First-principles data

Q: What does r2SCAN+rVV10 + SOC give for Sc on Mo's site in free-standing monolayer 2H-MoS2 (remark: such values missed their lab check)?
A: The charge-state transition level (−/2−) referenced to the VBM is 1.83 eV, the charge-state transition level (−/2−) under the CBM is -0.10 eV and the vacuum-aligned ε(-1/-2) is -4.30 eV.

Task: estimate the PBEsol result for Pt_i in Pt2Si (I4/mmm) (remark: not checked against measurements).
Answer: defect formation energy (effective), E_f^eff, for the on-stoichiometry crystal at 300 °C 2.48 eV

Task: estimate the HSE06 on r2SCAN geometries result for an In atom (bonded to 6 O at 2.11 to 2.30 Å) in non-crystalline InGaZnO4 formed by cooling at 3 kelvin per picosecond (sample 7, generated by quenching, no defect introduced) (remark: such values missed their lab check, which had only other elements; a learned potential made the glass; the sign means little, as η is near 1).
Answer: ¹¹⁵In quadrupolar coupling constant C_Q -205 MHz

Task: estimate the PBE0-D3(BJ)//ωB97X-D3(BJ) result for the gas-phase dissociative electron attachment e⁻ + ZrCl2(OMe) → ZrCl(OMe)⁻ + Cl (remark: not checked against measurements).
Answer: thermodynamic energy threshold E_thr at 0 K 4.44 eV

Task: estimate the HSE06 on r2SCAN geometries result for Tl-doped Si (Fd-3m, 3.12 at.% substitutional Tl, 1.5×10²¹ cm⁻³) (periodic neutral impurities, r2SCAN lattice of the undoped host, spin-orbit coupling neglected) (remark: this method missed its lab check).
Answer: optical m* (undoped host, RBA, same hole density p) 0.394 m0 and unscreened Drude plasma frequency of the pure host with equivalent rigid-band hole doping 2.33 eV

Task: estimate the r2SCAN+rVV10 result for the reaction O-[C3H9Si]* + HfCp2Me2 → O-Hf(C5H5)2Me* + [C3H9Si]Me (HfCp2Me2 = bis(cyclopentadienyl)dimethylhafnium) at a full inhibitor layer of (dimethylamino)trimethylsilane (bound by SiMe3(NMe2) + H* → SiC3H9* + C2H7N; 2.8 per nm²) on a-SiO2 slab with 4.1 surface OH per nm² (A = 1.45 nm² per cell) (remark: not checked against measurements; one patch of a glass that a learned potential made; the slab has a lower form).
Answer: reaction energy to the adsorbed products, relative to the separated reactants -0.19 eV and reaction energy from the separated reactants to the separated products -0.73 eV

Task: estimate the harmonic transition-state theory on optB88-vdW//rev-vdW-DF2 result for Si2H6(a) → SiH3SiH2(a) + H(a) on the Ru(0001) surface with a preadsorbed oxygen density of 5.9 atoms/nm² (in-plane cell area 1.02 nm²) (remark: the same calculation in rev-vdW-DF2 missed its lab check on clean surfaces' barriers; an adsorbate has partly split; it may split as it lands).
Answer: log10 k_f(200 °C) in s⁻¹ 12.9, log10 k_f(300 °C) in s⁻¹ 12.9 and log10 k_f(400 °C) in s⁻¹ 13.0

Q: What does r2SCAN ΔSCF give for the C_Si-O_i associate in 4H-SiC (P63mc) (4H polytype, charge 0, on the Si site with 4 C at 1.88 to 1.89 Å and the C site with 4 Si at 1.88 to 1.90 Å, atom: O with 1 C at 1.42 Å and 2 Si at 1.61 to 1.96 Å, part of the defect) (remark: such values missed their lab check)?
A: The O 1s core-level binding energy shift relative to substitutional O on the C site in charge state +2 is -2.07 eV, the initial-state component of the O 1s XPS chemical shift, referenced to oxygen substituting for carbon in the +2 charge state is -2.90 eV and the final-state relaxation contribution to the O 1s BE shift (reference: O on the C sublattice at charge +2) is 0.83 eV.

Task: estimate the CCSD(T)//ωB97X-D3(BJ) result for dissociative electron capture by gaseous MoO2Br2 to give MoOBr2⁻ and atomic oxygen (remark: not checked against measurements; some of this molecule's thresholds have a large triples correction).
Answer: thermodynamic energy threshold E_thr at 0 K 3.91 eV

Q: What does RPBE give for the a fault with a vector of about [0.56 -0.63 0.5], which began as the Al-rich antiphase boundary on (2 1 0) with displacement vector 1/2[1 -1 1] in CsCl-type NiAl (remark: not checked against measurements; it slid to another displacement vector as it relaxed)?
A: The areal energy of the APB, μ_Al equal to the energy per atom of elemental Al is 0.384 J m⁻².

Task: estimate the PBE0-D3(BJ)//ωB97X-D3(BJ) result for the gas-phase dissociative electron attachment e⁻ + GaH3(OMe2) → GaH2(OMe2) + H⁻ (remark: not checked against measurements).
Answer: thermodynamic energy threshold E_thr at 0 K 2.79 eV

Task: estimate the transition-state theory on optB88-vdW//r2SCAN+rVV10 result for the reaction Ru(EtCp)2 → Ru(EtCp)* + EtCp* (Ru(EtCp)2 = bis(ethylcyclopentadienyl)ruthenium) at a full inhibitor layer of ethanol (bound by EtOH → C2H5O* + ½ H2; 5.9 per nm²), less one molecule per cell, on bare Mo(110) (1.54 nm² cell, gas at 10 Pa) (remark: not checked against measurements; a product has no bond to the surface, and might desorb; a spectator ligand has slipped on or left its metal; from a constrained structure, not a true saddle; the product can fall back, so it assumes a further step that takes 1 s; the reference layer relaxed to a lower form; the top may be a constrained point on the way into the layer; with estimated vibrations).
Answer: log10 of the site-normalized net reaction rate in s⁻¹ at 150 °C, with competing channels neglected -17.2, log10 of the site-normalized net reaction rate in s⁻¹ at 250 °C, with competing channels neglected -16.6 and log10 of the site-normalized net reaction rate in s⁻¹ at 350 °C, with competing channels neglected -16.2

Task: estimate the r2SCAN result for polar orthorhombic (Pca21) HfO2 with 25% Zr on the cation sites, the dopants filling adjacent cation planes in turn, normal to the a axis (relaxed lattice, Hf24Zr8O64 simulation cell).
Answer: lattice constant a 5.257 Å, cell length b 5.040 Å and lattice constant c 5.068 Å

Task: estimate the rev-vdW-DF2//r2SCAN+rVV10 result for the reaction O-H* + O-SiCl3* → (O)2SiCl2* + HCl (later ligand exchange; following O-H* + SiCl4 → O-SiCl3* + HCl; the grafted Si is bonded to one O of the surface) on α-phase Al2O3(0001) surface after hydroxylation, with an areal density of bridging OH of 15.3 nm⁻² (A = 1.37 nm² per surface cell) (remark: not checked against measurements).
Answer: E_rxn to fully separated products 0.80 eV, reaction energy to separated products at the most favorable site found 0.53 eV, reaction energy to the adsorbed products, before desorption 0.30 eV and energy of desorption of the gaseous product 0.50 eV

Task: estimate the LAK + Boltzmann transport with a constant mean free path result for Nb2Te3 (C2/m) (r2SCAN-relaxed structure, b < c < a) (remark: the same calculation in r2SCAN missed its lab check; without dispersion, so weakly bound layers or chains may lie too far apart; the mean Hall coefficient's sign depends on the scattering that is assumed; so anisotropic that a polycrystal's value can lie far from the mean).
Answer: ordinary R_H at 295 K (low-field limit, directional average, negative if electron-like) 2.76 ×10⁻¹⁰ m³/C

Task: estimate the B2GP-PLYP-D3(BJ)//ωB97X-D3(BJ) result for the gas-phase dissociative ionization e⁻ + FeI2 → FeI + I⁺ + 2 e⁻ (remark: not checked against measurements; includes a large, rough spin-orbit shift; a ground state's spin is unsure).
Answer: thermodynamic energy threshold E_thr at 0 K 13.62 eV

Q: What does r2SCAN + T-matrix and Boltzmann transport give for Ge_As in zinc-blende AlAs (F-43m) (net charge -1 per defect, number density 1 x 10^20/cm^3, scattering by free charge carriers excluded) (remark: this method missed its lab check on dopants that give free carriers; the defect's scattering is probably a little low; the change in the bonds probably reaches beyond the atoms calculated)?
A: The κ_lat at 300 K with the defect modeled as a pure force-constant perturbation is 81.4 W/(m K).

Task: estimate the r2SCAN+rVV10 result for HNMe2 adsorbed on bare InP(110) (adsorbed as the whole molecule, 0.68 per square nanometre) (remark: this method missed its lab check).
Answer: ΔE_ads (negative means binding) -1.46 eV

Q: What does HSE06 on r2SCAN geometries give for a Zn atom (bonded to 4 O; to 5 O without the defect; 3.63 Å from the defect) at an O vacancy holding two H (charge +2; as one H on metal and a hydroxyl; the missing O was bonded to 1 In, 2 Ga and 1 Zn; nearest metals Ga at 1.7 Å, Ga at 2.2 Å, In at 2.4 Å, Zn at 2.5 Å and Zn at 3.6 Å) in amorphous InGaZnO_x (In/Ga/Zn molar ratio 1/2/1) (remark: such values missed their lab check; a learned potential made the glass; the sign means little, as η is near 1)?
A: The zinc-67 quadrupolar coupling C_Q is 31.7 MHz.

Q: What does r2SCAN+rVV10 give for the band of the antisymmetric deformation of GeH3 bonded to Ge (2 modes per cell) at the reacting site after the step GeH4(g) → GeH3* + H* (at the two atoms of one dimer (bare Ge and bare Ge)) on (001) face of silicon (2×1 structure, rest of the surface covered with H) (in-plane cell area of 2.4 nm²) (remark: not checked against measurements; this method's intensities are noisy on Si and Ge, and weak ones by twofold or more; the product may have lower forms)?
A: The IR band intensity per simulation cell (electric field along the surface normal) is 2.2 km/mol.

Q: What does PBE0-D3(BJ)//ωB97X-D3(BJ) give for the gas-phase dissociation In(NEtMe)2 → In(NEtMe) + NEtMe (remark: not checked against measurements)?
A: The bond dissociation energy at 0 K is 0.61 eV.

Task: estimate the r2SCAN+rVV10 result for one H2 molecule on free-standing pristine graphene (remark: r2SCAN+rVV10 missed its lab check on the few such cases measured).
Answer: physisorption binding energy E_b (negative for a bound state) -0.047 eV

Task: estimate the harmonic transition-state theory on rev-vdW-DF2 result for surface decomposition of SiH2F2* to SiHF2* + H* on the Si termination of NiSi2(111) (remark: this method missed its lab check on barriers).
Answer: log10 k_f(200 °C) in s⁻¹ 6.3, log10 k_f(300 °C) in s⁻¹ 7.2, log10 k_f(400 °C) in s⁻¹ 7.9, log10 of the reverse rate coefficient in s⁻¹ per surface site at 300 °C, for unit coverages of the reacting species 2.6 and log10 of the reactive uptake coefficient per gas-surface collision at T = 300 °C -6.2

Q: What does r2SCAN + transition-state theory give for O-vacancy defect in an a-In-Ga-O film composition of In:Ga = 1:2 (atomic) (number of atoms: 180, sample index: 2) (remark: a learned potential made the glass; not checked against measurements; corrected for the glass's own relaxation)?
A: The common logarithm of the defect's effective diffusion coefficient in cm² s⁻¹, 100 °C, E_F = E_C, trapping at charge 0 included is -20.1, the common logarithm of the defect's effective diffusion coefficient in cm² s⁻¹, 200 °C, E_F = E_C, trapping at charge 0 included is -16.1, the common logarithm of the defect's effective diffusion coefficient in cm² s⁻¹, 300 °C, E_F = E_C, trapping at charge 0 included is -13.5 and the common logarithm of the defect's effective diffusion coefficient in cm² s⁻¹, 400 °C, E_F = E_C, trapping at charge 0 included is -11.7.

Task: estimate the RPBE//r2SCAN+rVV10 result for the reaction C2H4(g) → C2H4* (addition to dangling bonds; one C atom bonds to each site) at the two atoms of one dimer (bare Ge and bare Ge) on clean silicon (001) surface with a 2×1 reconstruction (A = 2.36 nm² per surface cell) (remark: r2SCAN+rVV10 missed its lab check on barriers).
Answer: forward reaction barrier from the adsorbed state 0.26 eV, apparent activation energy (TS relative to the separated reactants) 0.10 eV and reverse activation energy 0.72 eV

Q: What does PBE0-D3(BJ)//ωB97X-D3(BJ) give for gaseous B(NH2) (name: amidoboron)?
A: The vertical ionization potential is 8.87 eV.

Task: estimate the r2SCAN+rVV10 result for one Bi adatom on defective free-standing monolayer 1T-PtSe2 (one Pt vacancy) (adsorbed state reached from the upper face, periodic substrate layer of 47 atoms).
Answer: HOMO level, with the atom-side vacuum level as zero -4.87 eV and lowest unoccupied molecular orbital (LUMO) energy with respect to the vacuum on the atom's side of the sheet -4.49 eV

Q: What does CCSD(T)//ωB97X-D3(BJ) give for neutral loss of NH2 on electron ionization of gaseous SiF2(NH2)2 (products: SiF2(NH2)⁺ + NH2 + 2 e⁻) (remark: not checked against measurements)?
A: The thermodynamic energy threshold E_thr at 0 K is 12.58 eV.

Task: estimate the PBE0-D3(BJ)/SMD//B3LYP-D4 with no outer waters result for the aqueous conversion of [Zn(C2H8N2)(OH)(H2O)2]⁺ (distorted trigonal bipyramidal, singlet, ligand bound by 2 amine N) to [Zn(C2H8N2)(OH)(H2O)]⁺ (tetrahedral, singlet, ligand bound by 2 amine N) (balanced by liquid water; ligand, in any protonation state: ethylenediamine) (remark: not checked against measurements).
Answer: ΔG° at 25 °C -9.6 kJ/mol

Q: What does B2GP-PLYP-D3(BJ)//ωB97X-D3(BJ) give for F atom loss from gaseous RhOF to form RhO (remark: not checked against measurements)?
A: The bond dissociation energy at 0 K is 3.97 eV.

Task: estimate the r2SCAN-D4//ωB97X-D3(BJ) result for the gas-phase dissociative ionization e⁻ + Si(OMe)2(OEt) → Si(OMe)(OEt)⁺ + OCH3 + 2 e⁻ (remark: not checked against measurements).
Answer: thermodynamic energy threshold E_thr at 0 K 11.02 eV

Q: What does r2SCAN+rVV10 give for the 180° domain wall on (010) in polar orthorhombic (Pca21) Hf0.929Y0.036Nb0.036O2 (with the tetragonal pattern reversed and the polar layers in register, which is locally Pbca, one random arrangement of 168 sites) (remark: not checked against measurements; its three steps pass no Nb)?
A: The mean barrier for the wall to move one step, held flat (with oxygen crossing the cation plane) is 289 mJ/m².